First-principles data

At the RPBE level, BaF2 in Fm-3m (fluorite-type structure, in tension along [100], other stresses relaxed) shows a true tensile stress at 1% strain of 0.63 GPa, a true tensile stress at 2.5% strain of 1.57 GPa, a true tensile stress at 5% strain of 3.17 GPa, a true tensile stress at 7.5% strain of 4.80 GPa, a true tensile stress at 10% strain of 6.44 GPa and a true tensile stress at 12.5% strain of 8.11 GPa.

According to RPBE, an ordered alloy with Ge on 1 of 16 Mo sites in molybdenum in Im-3m, no. 229 (neutral Mo15Ge supercell, space group Pm-3m, uniaxial tension along [100], transverse stresses relaxed) has a true tensile stress at 15% strain of 21.4 GPa.

At the GGA-PBEsol level, hexagonal dipalladium silicide in P-62m, no. 189 (Fe2P-type phase, stretched in the [2-1-10] direction under uniaxial stress conditions) shows a true tensile stress at 12.5% strain of 6.94 GPa, a true tensile stress at 15% strain of 6.82 GPa and a true tensile stress at 17.5% strain of 6.69 GPa.

According to GGA-PBEsol, an ordered alloy with Cr on 1 of 16 Cu sites in Cu in Fm-3m (neutral Cu15Cr cell of symmetry Im-3m, in tension along [110], other stresses relaxed) has a true tensile stress at 1% strain of 1.47 GPa, a true tensile stress at 2.5% strain of 3.22 GPa, a true tensile stress at 5% strain of 5.02 GPa, a true tensile stress at 6.2% strain of 5.39 GPa, a true tensile stress at 7.5% strain of 5.50 GPa and a true tensile stress at 8.1% strain of 5.44 GPa.

At the r²SCAN level, cubic nickel disilicide in Fm-3m, no. 225 (fluorite structure, uniaxial tension along [111], all other stress components relaxed) shows a true tensile stress at 15% strain of 19.8 GPa, a true tensile stress at 17.5% strain of 20.8 GPa, a true tensile stress at 20% strain of 22.4 GPa, a true tensile stress at 22.5% strain of 23.8 GPa and a true tensile stress at 25% strain of 25.4 GPa.

At the r²SCAN level, cubic boron monophosphide in F-43m, no. 216 (under [100] uniaxial tensile stress) shows a true tensile stress at 1% strain of 3.37 GPa, a true tensile stress at 2.5% strain of 8.41 GPa, a true tensile stress at 5% strain of 16.7 GPa, a true tensile stress at 7.5% strain of 24.7 GPa, a true tensile stress at 10% strain of 32.3 GPa and a true tensile stress at 12.5% strain of 39.4 GPa.

At the r²SCAN level, cubic zirconium(III) nitride in Fm-3m, no. 225 (uniaxial strain εzz, z ⊥ (110), εxx = εyy = εxy = 0) shows a true tensile stress at 1.2% strain of 5.31 GPa, a true tensile stress at 3% strain of 12.6 GPa, a true tensile stress at 6% strain of 22.8 GPa, a true tensile stress at 9% strain of 30.9 GPa, a true tensile stress at 12% strain of 37.3 GPa and a true tensile stress at 15% strain of 41.9 GPa.

At the GGA-PBEsol level, RhAl in Pm-3m (in tension along [110], other stresses relaxed) (remark: past the first instability in r2SCAN) shows a true tensile stress at 10% strain of 23.0 GPa, a true tensile stress at 12.5% strain of 26.6 GPa, a true tensile stress at 15% strain of 29.4 GPa, a true tensile stress at 17.5% strain of 31.4 GPa, a true tensile stress at 20% strain of 32.7 GPa and a true tensile stress at 22.5% strain of 33.6 GPa.

According to r²SCAN, tetragonal niobium trialuminide in I4/mmm, no. 139 (D0₂₂ structure, uniaxial strain (not stress) normal to (001), lateral lattice constrained) (remark: past the first instability in r2SCAN) has a true tensile stress at 18% strain of 30.4 GPa, a true tensile stress at 21% strain of 31.7 GPa, a true tensile stress at 24% strain of 32.1 GPa, a true tensile stress at 27% strain of 31.9 GPa and a true tensile stress at 30% strain of 31.1 GPa.

According to GGA-PBEsol, hexagonal titanium diboride in P6/mmm, no. 191 (AlB2-type phase, stretched in the [10-10] direction under uniaxial stress conditions) has a true tensile stress at 15% strain of 57.0 GPa, a true tensile stress at 16% strain of 57.2 GPa, a true tensile stress at 17.5% strain of 56.7 GPa and a true tensile stress at 20% strain of 53.4 GPa.

According to RPBE, an ordered alloy with Pt on 1 of 16 Ru sites in elemental ruthenium in P6_3/mmc, no. 194 (Ru15Pt (P-6m2), uncharged cell, stretched in the [0001] direction with all other strains free to relax) has a true tensile stress at 11.1% strain of 34.4 GPa, a true tensile stress at 12.5% strain of 34.0 GPa, a true tensile stress at 15% strain of 33.6 GPa and a true tensile stress at 17.5% strain of 32.5 GPa.

At the r²SCAN level, an ordered alloy with S on 1 of 8 P sites in indium monophosphide in F-43m, no. 216 (In8P7S (F-43m), uncharged cell, stretched in the [111] direction with all other strains free to relax) shows a true tensile stress at 13.8% strain of 9.55 GPa, a true tensile stress at 14.4% strain of 9.61 GPa, a true tensile stress at 14.7% strain of 9.45 GPa and a true tensile stress at 15% strain of 8.77 GPa.

At the r²SCAN level, tetragonal ruthenia in P4_2/mnm, no. 136 (rutile type, tensile loading in the [001] direction, transverse and shear stresses relaxed) (remark: past the first instability in r2SCAN) shows a true tensile stress at 25% strain of 52.7 GPa.

At the r²SCAN level, hexagonal pentatitanium trisilicide in P6_3/mcm, no. 193 (Mn5Si3-type phase, stretched in the [0001] direction under uniaxial stress conditions) (remark: run without spin, though a magnetic state lies lower at the highest stress; past the first instability in r2SCAN) shows a true tensile stress at 25% strain of 25.4 GPa and a true tensile stress at 27.5% strain of 24.1 GPa.

At the r²SCAN level, hexagonal indium mononitride in P6_3mc, no. 186 (wurtzite phase, under uniaxial tensile stress in the [0001] direction) shows a true tensile stress at 20% strain of 21.6 GPa.

According to GGA-PBEsol, orthorhombic molybdenum hemicarbide in Pbcn, no. 60 (uniaxial tension along [010] in the ζ-Fe2N-type cell (a < c < b), remaining stress components fully relaxed) has a true tensile stress at 1% strain of 3.94 GPa, a true tensile stress at 2.5% strain of 9.50 GPa, a true tensile stress at 5% strain of 17.7 GPa, a true tensile stress at 7.5% strain of 24.5 GPa and a true tensile stress at 10% strain of 30.0 GPa.

At the GGA-PBEsol level, cubic aluminium arsenide in F-43m, no. 216 (uniaxial tension along [111] superimposed on a constant hydrostatic pressure of 4 GPa, other stress components relaxed, stress and strain relative to the hydrostatic state) shows a true tensile stress at 15% strain of 17.2 GPa, a true tensile stress at 17.5% strain of 18.6 GPa, a true tensile stress at 20% strain of 19.3 GPa, a true tensile stress at 22.5% strain of 19.2 GPa and a true tensile stress at 25% strain of 18.4 GPa.

According to r²SCAN, cubic zinc telluride in F-43m, no. 216 (under [100] uniaxial tensile stress) has a true tensile stress at 1% strain of 0.46 GPa, a true tensile stress at 2.5% strain of 1.16 GPa, a true tensile stress at 5% strain of 2.42 GPa, a true tensile stress at 7.5% strain of 3.72 GPa, a true tensile stress at 10% strain of 5.09 GPa and a true tensile stress at 12.5% strain of 6.46 GPa.

According to GGA-PBEsol, tetragonal silicon(IV) oxide in P4_12_12, no. 92 (α-cristobalite type, uniaxial-stress tension in the [001] direction, remaining stresses relaxed) (remark: past the first instability in r2SCAN) has a true tensile stress at 15% strain of 8.03 GPa, a true tensile stress at 16.2% strain of 9.48 GPa, a true tensile stress at 17.5% strain of 10.9 GPa, a true tensile stress at 20% strain of 13.9 GPa, a true tensile stress at 22.5% strain of 17.2 GPa and a true tensile stress at 25% strain of 20.6 GPa.

At the optB88-vdW level, trigonal stannic sulfide in P-3m1, no. 164 (1T phase, [2-1-10] uniaxial tensile loading, remaining stresses relaxed to zero) (remark: past the first instability in r2SCAN+rVV10) shows a true tensile stress at 17.5% strain of 9.29 GPa, a true tensile stress at 20% strain of 9.72 GPa, a true tensile stress at 22.5% strain of 10.0 GPa, a true tensile stress at 25% strain of 10.2 GPa, a true tensile stress at 27.5% strain of 10.3 GPa and a true tensile stress at 30% strain of 10.2 GPa.

At the GGA-PBEsol level, cubic AlMo3 in Pm-3n, no. 223 (Cr3Si-type phase, stretched in the [100] direction under uniaxial stress conditions) (remark: past the first instability in r2SCAN) shows a true tensile stress at 35% strain of 40.2 GPa.

According to r²SCAN, tetragonal tantalum trialuminide in I4/mmm, no. 139 (TiAl3-type (D022) structure, pulled in tension along [100] under a constant hydrostatic tension of 2 GPa, other stresses allowed to relax, stress and strain zeroed at the hydrostatic state) has a true tensile stress at 1% strain of 2.18 GPa, a true tensile stress at 2.5% strain of 5.39 GPa, a true tensile stress at 5% strain of 10.5 GPa, a true tensile stress at 7.5% strain of 15.0 GPa, a true tensile stress at 10% strain of 18.7 GPa and a true tensile stress at 12.5% strain of 21.5 GPa.

According to RPBE, an ordered alloy with S on 1 of 16 W sites in wolfram in Im-3m, no. 229 (W15S (P4mm), uncharged cell, stretched in the [100] direction with all other strains free to relax) (remark: the cell distorts with no load, and only one orientation of that was followed) has a true tensile stress at 1% strain of 3.10 GPa, a true tensile stress at 2.5% strain of 7.35 GPa, a true tensile stress at 5% strain of 13.3 GPa, a true tensile stress at 7.5% strain of 17.8 GPa, a true tensile stress at 8.8% strain of 19.2 GPa and a true tensile stress at 10% strain of 20.1 GPa.

According to GGA-PBEsol, rhombohedral gallium sesquioxide in R-3c, no. 167 (corundum prototype, [0001] tensile test, uniaxial stress state) has a true tensile stress at 1% strain of 2.83 GPa, a true tensile stress at 2.5% strain of 7.00 GPa, a true tensile stress at 5% strain of 14.0 GPa, a true tensile stress at 7.5% strain of 20.8 GPa and a true tensile stress at 10% strain of 27.5 GPa.